Relaxed structures from a DFT study of the reaction O-H* + Zr(NMe2)4 → O-Zr(NMe2)3* + HNMe2 (first ligand exchange) on amorphous SiO2 with 4.1 OH per nm²

They can include metastable forms, forms that only their symmetry keeps from distorting, and reference structures, such as a clean host or a free molecule. Many lattices were held, and may come from another functional. Learned potentials proposed many of the starting structures, and made any amorphous part.

A slab (6 C, 29 H, 3 N, 60 O, 29 Si and 1 Zr atoms), relaxed in r2SCAN+rVV10 with the first 34 atoms held:
128
Lattice="12.0481 0 0 -0.1842 12.0409 0 0 0 32.5" pbc="T T F"
H 6.495 8.504 6
H 1.397 2.37 6.221
H 5.891 4.253 6.189
H 11.44 11.547 6.236
O 0.269 11.591 6.618
O 0.771 2.226 6.933
O 8.161 3.645 7.092
H 10.633 4.226 7.212
Si 6.606 3.958 7.436
Si 6.571 8.685 7.449
Si 0.771 0.764 7.654
O 7.192 10.182 7.744
H 2.94 4.14 7.884
Si 9.444 3.98 8.027
O 5.941 2.668 8.148
O 7.549 7.546 8.092
O 5.076 8.57 8.086
O 2.237 0.405 8.21
O 6.488 5.182 8.481
O 9.145 0.083 8.704
O 11.695 0.874 8.784
O 9.067 5.368 8.81
O 3.884 10.753 8.875
O 9.703 2.679 8.951
Si 7.654 6.183 8.968
Si 7.948 10.878 9.001
Si 3.326 0.06 9.347
Si 10.2 1.178 9.301
Si 4.285 9.267 9.312
O 8.806 9.659 9.647
O 2.968 8.441 9.835
O 6.863 11.426 10.101
O 5.329 9.28 10.562
O 2.308 11.819 10.685
Si 3.005 4.29 9.33
O 2.984 5.886 9.46
O 4.474 1.167 9.665
Si 5.367 2.523 9.681
O 4.382 3.755 9.987
O 1.803 3.566 10.149
O 7.319 6.448 10.525
Si 2.845 7.018 10.575
O 10.325 1.077 10.905
O 6.505 2.648 10.862
Si 9.22 9.497 11.208
O 1.406 6.785 11.292
O 10.712 10.011 11.466
O 11.735 3.235 11.565
O 4.145 7.015 11.562
Si 1.306 3.289 11.671
O 9.02 7.987 11.714
Si 7.099 11.475 11.706
O 9.038 3.171 11.773
Si 10.442 2.341 11.919
Si 7.665 7.123 11.941
Si 4.955 8.397 11.906
Si 2.026 0.274 12.148
O 7.902 0.862 12.075
Si 7.604 2.441 12.052
O 8.217 10.393 12.101
O 1.976 1.907 12.23
O 0.342 11.794 12.372
O 6.41 8.017 12.484
O 1.699 4.555 12.634
Si 1.163 6.095 12.749
O 5.849 11.236 12.704
O 3.931 9.223 12.841
Si 11.466 10.552 12.788
O 7.971 6.07 13.112
O 11.689 6.1 13.333
O 0.269 9.284 13.302
O 2.765 11.598 13.277
O 10.679 1.804 13.416
O 7.251 2.768 13.62
O 1.942 7.133 13.739
O 10.426 11.166 13.893
Si 3.344 10.235 13.961
H 4.296 5.405 14.307
Si 1.142 8.419 14.367
Si 5.929 11.234 14.355
Si 10.325 0.636 14.47
H 3.59 3.034 14.69
H 7.641 4.294 14.727
Si 8.16 6.406 14.704
H 8.03 10.592 14.673
O 8.749 0.751 14.796
O 6.197 0.708 14.865
Si 7.443 1.741 14.937
Si 11.273 6.442 14.898
O 2.253 9.467 14.893
O 7.141 10.272 14.875
O 4.565 10.619 14.933
O 9.71 6.795 14.951
H 7.224 8.479 15.103
O 7.195 7.527 15.307
O 7.766 4.986 15.403
C 4.363 5.496 15.406
O 0.074 7.758 15.395
H 5.107 6.269 15.628
O 11.269 0.955 15.745
H 11.39 4.336 15.718
C 3.704 3.225 15.771
H 3.383 5.862 15.754
O 11.69 5.233 15.886
N 4.71 4.233 16.024
H 3.968 2.276 16.246
H 2.715 3.531 16.152
O 7.484 2.556 16.275
H 11.176 0.441 16.55
Zr 6.381 4.041 17.208
H 5.496 1.21 17.566
H 8.272 7.416 17.774
H 9.082 5.841 17.908
H 5.783 7.498 18.01
N 7.002 5.763 18.12
C 8.257 6.447 18.297
H 4.922 5.99 18.372
C 5.39 1.51 18.613
C 5.86 6.542 18.552
N 5.791 2.889 18.806
H 4.341 1.342 18.907
H 6.011 0.824 19.213
H 8.466 6.645 19.36
H 5.892 6.763 19.632
C 5.733 3.259 20.204
H 6.071 4.289 20.344
H 4.71 3.175 20.605
H 6.373 2.607 20.82

A slab (6 C, 29 H, 3 N, 60 O, 29 Si and 1 Zr atoms), relaxed in r2SCAN+rVV10 with the first 34 atoms held:
128
Lattice="12.0481 0 0 -0.1842 12.0409 0 0 0 32.5" pbc="T T F"
H 6.495 8.504 6
H 1.397 2.37 6.221
H 5.891 4.253 6.189
H 11.44 11.547 6.236
O 0.269 11.59 6.618
O 0.771 2.226 6.933
O 8.161 3.645 7.092
H 10.634 4.226 7.212
Si 6.606 3.958 7.436
Si 6.571 8.685 7.449
Si 0.771 0.764 7.654
O 7.192 10.182 7.744
H 2.94 4.14 7.884
Si 9.444 3.98 8.027
O 5.941 2.668 8.148
O 7.549 7.546 8.092
O 5.076 8.57 8.086
O 2.237 0.405 8.21
O 6.488 5.182 8.481
O 9.145 0.083 8.704
O 11.695 0.874 8.784
O 9.067 5.368 8.81
O 3.884 10.753 8.875
O 9.703 2.679 8.951
Si 7.654 6.183 8.968
Si 7.948 10.878 9
Si 3.326 0.06 9.346
Si 10.2 1.178 9.301
Si 4.285 9.267 9.312
O 8.806 9.659 9.647
O 2.968 8.441 9.835
O 6.863 11.426 10.101
O 5.329 9.28 10.562
O 2.308 11.819 10.685
Si 3.014 4.288 9.326
O 2.992 5.883 9.465
O 4.47 1.165 9.661
Si 5.365 2.517 9.671
O 4.386 3.752 9.99
O 1.809 3.553 10.127
O 7.318 6.414 10.537
Si 2.841 7.02 10.57
O 6.523 2.619 10.816
O 10.348 1.092 10.901
Si 9.191 9.472 11.219
O 1.389 6.803 11.267
O 11.724 3.282 11.527
O 10.673 9.995 11.525
Si 1.292 3.302 11.643
O 4.125 7.026 11.577
O 8.998 7.956 11.71
Si 7.105 11.493 11.706
O 9.036 3.188 11.755
Si 10.445 2.37 11.902
Si 4.961 8.395 11.907
O 7.968 0.861 12.043
Si 7.611 2.435 12.01
Si 7.656 7.076 11.967
Si 2.001 0.274 12.141
O 8.166 10.354 12.107
O 1.934 1.911 12.226
O 0.331 11.77 12.38
O 6.403 7.987 12.492
O 1.707 4.575 12.595
Si 1.172 6.118 12.727
O 5.857 11.338 12.728
O 3.975 9.257 12.849
Si 11.412 10.575 12.84
O 7.945 6.045 13.171
O 2.756 11.621 13.274
O 10.715 1.847 13.392
O 11.724 6.113 13.354
O 0.205 9.31 13.404
O 7.145 2.767 13.525
O 1.971 7.168 13.695
O 10.368 11.245 13.906
Si 3.369 10.272 13.953
Si 1.168 8.431 14.374
Si 5.952 11.294 14.379
Si 10.339 0.731 14.504
H 8.024 10.455 14.551
Si 8.267 6.457 14.726
O 9.733 7.178 14.735
O 8.774 0.973 14.848
Si 7.403 1.868 14.883
Si 11.21 6.544 14.865
O 2.29 9.478 14.881
O 7.128 10.277 14.867
O 4.566 10.695 14.939
O 6.241 0.744 14.96
H 1.751 3.135 14.954
H 7.05 8.329 15.124
H 1.978 4.859 15.263
O 7.14 7.396 15.375
O 0.184 7.7 15.443
O 8.391 5.107 15.631
C 1.977 3.867 15.739
O 11.284 0.953 15.769
O 11.09 5.265 15.838
H 9.326 4.947 15.885
H 3.002 3.686 16.093
H 7.569 3.725 16.056
O 7.3 2.789 16.186
H 11.843 4.637 16.181
N 0.992 3.799 16.82
H 3.987 0.585 17.056
H 2.115 10.755 17.068
Zr 0.331 1.822 17.209
H 9.945 2.926 17.511
H 1.34 5.778 17.502
H 0.465 11.113 17.597
N 1.965 0.725 17.666
C 3.366 1.061 17.828
H 3.515 2.143 17.758
C 1.525 11.338 17.787
C 1.318 4.748 17.887
H 2.302 4.54 18.328
C 9.989 2.628 18.572
H 9.134 1.959 18.736
H 0.565 4.695 18.676
H 3.742 0.734 18.808
H 1.759 10.974 18.798
N 11.26 1.991 18.883
H 9.834 3.541 19.166
C 11.35 1.54 20.252
H 0.262 1.048 20.424
H 10.547 0.828 20.497
H 11.266 2.382 20.956

A slab (6 C, 29 H, 3 N, 60 O, 29 Si and 1 Zr atoms), relaxed in r2SCAN+rVV10 with the first 34 atoms held:
128
Lattice="12.0481 0 0 -0.1842 12.0409 0 0 0 32.5" pbc="T T F"
H 6.495 8.504 6
H 1.397 2.37 6.221
H 5.891 4.253 6.189
H 11.44 11.547 6.236
O 0.269 11.591 6.618
O 0.771 2.226 6.933
O 8.161 3.645 7.092
H 10.633 4.226 7.212
Si 6.606 3.958 7.436
Si 6.571 8.685 7.449
Si 0.771 0.764 7.654
O 7.192 10.182 7.744
H 2.94 4.14 7.884
Si 9.444 3.98 8.027
O 5.941 2.668 8.148
O 7.549 7.546 8.092
O 5.076 8.57 8.086
O 2.237 0.405 8.21
O 6.488 5.182 8.481
O 9.145 0.083 8.704
O 11.695 0.874 8.784
O 9.067 5.368 8.81
O 3.884 10.753 8.875
O 9.703 2.679 8.951
Si 7.654 6.183 8.968
Si 7.948 10.878 9.001
Si 3.326 0.06 9.347
Si 10.2 1.178 9.301
Si 4.285 9.267 9.312
O 8.806 9.659 9.647
O 2.968 8.441 9.835
O 6.863 11.426 10.101
O 5.329 9.28 10.562
O 2.308 11.819 10.685
Si 3.019 4.296 9.327
O 3.009 5.892 9.462
O 4.47 1.166 9.661
Si 5.366 2.516 9.669
O 4.388 3.752 9.99
O 1.812 3.584 10.143
O 7.336 6.407 10.544
Si 2.842 7.022 10.572
O 6.528 2.626 10.808
O 10.358 1.09 10.901
Si 9.189 9.48 11.22
O 1.388 6.794 11.262
O 11.728 3.282 11.524
O 10.674 10.004 11.511
O 4.119 7.031 11.587
O 9.052 3.193 11.741
Si 1.293 3.309 11.654
O 9.007 7.964 11.72
Si 7.107 11.503 11.706
Si 10.454 2.37 11.898
Si 4.96 8.4 11.91
O 7.988 0.869 12.015
Si 7.625 2.44 11.994
Si 7.665 7.082 11.971
Si 2.004 0.28 12.139
O 8.16 10.358 12.106
O 1.941 1.915 12.212
O 0.328 11.785 12.371
O 6.405 7.987 12.477
O 1.673 4.577 12.627
Si 1.15 6.125 12.726
O 5.855 11.383 12.727
Si 11.425 10.575 12.821
O 3.988 9.264 12.863
O 7.954 6.078 13.202
H 4.81 4.14 13.257
O 11.691 6.142 13.338
O 2.752 11.617 13.269
O 10.724 1.85 13.395
O 0.223 9.318 13.382
O 7.178 2.778 13.507
O 1.952 7.166 13.701
O 10.377 11.233 13.895
Si 3.371 10.278 13.964
H 3.727 5.297 14.07
C 4.628 4.685 14.197
H 3.679 2.155 14.31
H 5.464 5.389 14.326
Si 1.163 8.439 14.377
Si 5.934 11.367 14.381
Si 10.318 0.718 14.466
H 8.037 10.683 14.647
O 8.75 0.905 14.794
Si 8.173 6.553 14.763
Si 7.436 1.901 14.888
Si 11.226 6.513 14.88
O 9.714 7.038 14.887
O 2.291 9.479 14.885
O 7.146 10.388 14.873
O 4.567 10.729 14.938
O 6.219 0.819 14.954
H 2.499 3.248 15.05
H 7.185 8.626 15.016
C 3.494 2.792 15.188
N 4.521 3.792 15.337
O 7.161 7.682 15.258
O 0.15 7.723 15.427
O 11.274 0.989 15.744
H 8.25 4.412 15.658
O 11.262 5.203 15.828
O 7.849 5.303 15.759
H -0.014 4.635 15.864
H 3.459 2.15 16.072
O 7.511 2.869 16.129
H 3.72 6.511 16.285
H 4.822 7.894 16.476
H 11.108 0.515 16.562
Zr 5.906 4.209 16.751
C 4.403 7.008 16.981
H 5.801 1.29 17.444
N 5.441 6.096 17.407
H 3.809 7.368 17.837
H 6.878 7.593 17.843
C 6.386 6.724 18.305
C 5.463 1.673 18.41
N 5.36 3.122 18.394
H 4.487 1.211 18.629
H 7.176 6.017 18.599
H 6.17 1.321 19.179
H 5.899 7.062 19.234
H 4.799 4.71 19.643
C 4.877 3.621 19.666
H 3.883 3.211 19.903
H 5.547 3.334 20.493
